First-principles data

CuS7SiSm3 [P63]
functional: DFT (r2SCAN)
elastic constant (C11): 132 GPa
elastic constant (C12): 42.8 GPa
elastic constant (C13): 52.6 GPa
elastic constant (C33): 109 GPa
elastic constant (C44): 39.4 GPa